Ga2AlN3 (C222_1) by GGA-PBEsol => cell volume per atom 11.1 Å³ per atom